Calculated properties

Crystal & System & Functional & Remark & Infrared intensity gained (per cell, as that of one line of the same height) [km/mol] \\
\hline
amorphous SiO$_2$ with 4.1 OH/nm² & gain peak (mostly the O-H stretch of OH bonded to Hf) in the infrared difference spectrum (after less before, reacting groups only, field normal to the surface, 20 cm-1 line width) of the step (O)2HfCl2* + H2O → (O)2HfCl(OH)* + HCl (earlier: HfCl4 binds at O-H and loses Cl as HCl, then the grafted group loses Cl as HCl to another O-H), 1.5 nm² supercell & r2SCAN+rVV10 & not checked against measurements; one small patch, and a learned potential made the glass; the product may have lower forms & 74 \\
clean, 2×1-reconstructed (001) face of silicon & gain peak (mostly the Si-H stretch of SiH bonded to three Si) in the infrared difference spectrum (after less before, reacting groups only, field normal to the surface, 20 cm-1 line width) of the step SiH3Cl(g) → SiH2Cl* + H* (at the two atoms of one dimer (bare Si and bare Si)), 2.4 nm² supercell & r2SCAN+rVV10 & not checked against measurements; the product may have lower forms & 9.3 \\
germanium (100)-(2×1) surface with one SH group and one hydrogen atom per dimer and the groups lined up on one side of the row & gain peak (mostly the antisymmetric C-H stretch of CH3 bonded to N; the higher in wavenumber of 2 such) in the infrared difference spectrum (after less before, reacting groups only, field normal to the surface, 20 cm-1 line width) of the step S-H* + Hf(NMe2)4 → S-Hf(NMe2)3* + HNMe2, 1.3 nm² supercell & r2SCAN+rVV10 & not checked against measurements; the product may have lower forms & 3.4 \\
Ru(0001) with hcp-site O at one-quarter-monolayer coverage in a (2×2) arrangement & gain peak (mostly the bend of CH bonded to two C and Pt) in the infrared difference spectrum (after less before, reacting groups only, field normal to the surface, 20 cm-1 line width) of the step Pt(MeCp)Me3 → C9H15Pt* + H* (Pt(MeCp)Me3 dissociates at a C-H bond of the ring's methyl), 1.0 nm² supercell & r2SCAN+rVV10 & not checked against measurements; the product may have lower forms & 9.4 \\
hydroxylated α-Al$_2$O$_3$(1$\bar{1}$02) surface with 4.1 terminal and 4.1 bridging OH groups per nm² & gain peak (mostly the bend of OH bonded to three Al; the 3rd highest in wavenumber of 3 such) in the infrared difference spectrum (after less before, reacting groups only, field normal to the surface, 20 cm-1 line width) of the step O-H* + HfCl4 → O-HfCl3* + HCl, 1.2 nm² supercell & r2SCAN+rVV10 & not checked against measurements; the product may have lower forms & 4.5 \\
OH-covered monoclinic HfO$_2$($\bar{1}$11) (2.3 terminal OH nm⁻², 2.3 bridging OH nm⁻²) & gain peak (mostly the bend of CH bonded to two C and Hf; the 3rd highest in wavenumber of 4 such) in the infrared difference spectrum (after less before, reacting groups only, field normal to the surface, 20 cm-1 line width) of the step O-H* + HfCp2Cl2 → O-Hf(C5H5)2Cl* + HCl, 1.3 nm² supercell & r2SCAN+rVV10 & not checked against measurements; other bonds also changed, which the equation doesn't show; the product may have lower forms & 1.0 \\
p(2×2)-O on Ir(111) at a quarter monolayer in fcc hollows & gain peak (mostly the umbrella of CH3 bonded to Pt; the higher in wavenumber of 2 such) in the infrared difference spectrum (after less before, reacting groups only, field normal to the surface, 20 cm-1 line width) of the step Pt(MeCp)Me3 → C9H15Pt* + H* (Pt(MeCp)Me3 dissociates at a C-H bond of the ring's methyl), 1.0 nm² supercell & r2SCAN+rVV10 & not checked against measurements; the product may have lower forms & 33 \\
bare Mo(110) & gain peak (mostly the antisymmetric C-H stretch of CH3 bonded to C) in the infrared difference spectrum (after less before, reacting groups only, field normal to the surface, 20 cm-1 line width) of the step EtSH → SEt* + H* (EtSH dissociates at a bond to H), 1.1 nm² cell & r2SCAN+rVV10 & not checked against measurements; the product may have lower forms & 7.2 \\
clean Cu(111) surface & gain peak (mostly the C-O stretch of CO bonded to Mo; the 2nd highest in wavenumber of 3 such) in the infrared difference spectrum (after less before, reacting groups only, field normal to the surface, 20 cm-1 line width) of the step Mo(CO)6 → Mo(CO)5* + CO*, 0.9 nm² supercell & r2SCAN+rVV10 & not checked against measurements; the product may have lower forms & 4.3 \\
amorphous InGaZnO$_4$ with 6.9 OH/nm² & gain peak (mostly the Si-H stretch of SiH2 bonded to two O; the higher in wavenumber of 2 such) in the infrared difference spectrum (after less before, reacting groups only, field normal to the surface, 20 cm-1 line width) of the step O-H* + O-SiH2(NEt2)* → (O)2SiH2* + HNEt2 (earlier: SiH2(NEt2)2 binds at O-H and loses NEt2 as HNEt2), 1.2 nm² supercell & r2SCAN+rVV10 & not checked against measurements; one small patch, and a learned potential made the glass; the product may have lower forms & 110 \\
clean Al(111) surface & gain peak (mostly the antisymmetric C-H stretch of CH3 bonded to N; the higher in wavenumber of 2 such) in the infrared difference spectrum (after less before, reacting groups only, field normal to the surface, 20 cm-1 line width) of the step SiMe3* → SiMe2* + Me* (earlier: SiMe3(NMe2) dissociates at its bond to NMe2), 1.1 nm² supercell & r2SCAN+rVV10 & not checked against measurements; the product may have lower forms & 2.3 \\